We ran r2SCAN molecular dynamics on the recoil ejection of SiCl from the surface of (111) face of silicon with Cl at a coverage of 7.8 nm⁻² substituting for H in an original termination of one H per outermost atom (T = 0 K, supercell area 1.15 nm², one trajectory following a 8.435 eV outward normal recoil of the whole SiCl species, with its Si atom 2.06 Å deeper than the topmost atom and 3 Si–Si bonds to the surface) and found that its peak force opposing SiCl ejection is 4.54 eV/Å, its SiCl rise at max. force is 1.09 Å, its emission angle θ with respect to the surface normal as the SiCl comes clear is 3 deg, its E∥ of SiCl as it clears the surface is 0.00 eV, its kinetic energy of SiCl in its center-of-mass frame as it clears the surface is 0.59 eV and its kinetic energy in the slab upon escape of the SiCl species is 0.97 eV.